Computed values

According to transition-state theory on PBEsol with r²SCAN+rVV10's prefactor, an isolated Ni adatom on Cu(111) under 3% biaxial tensile strain (remark: not checked against measurements; only a scale, as the barrier is under 3 kT) has a rate per path of hopping in the easiest direction (25 °C) of 2.2e+11 s⁻¹, a rate per path of hopping in the easiest direction (100 °C) of 3.5e+11 s⁻¹, a rate per path of hopping in the easiest direction (250 °C) of 5.9e+11 s⁻¹ and a rate per path of hopping in the easiest direction (400 °C) of 7.9e+11 s⁻¹.